DFT results

MoW3S4Se4, 2D sheet by PBEsol => mean nearest-neighbor separation 2.439 angstrom, z_max − z_min of the atomic positions 3.239 angstrom, a-axis lattice constant 6.416 angstrom, mean bond length at the W site for 6-fold coordination 2.461 angstrom, mean bond length at the Mo site for 6-fold coordination 2.460 angstrom
NiCu2(100) surface in #12, 11.4 Å thick by PBE => mean nearest-neighbor separation 2.469 angstrom, film thickness measured between the outermost atomic centers 10.07 angstrom, smallest interatomic separation 2.395 angstrom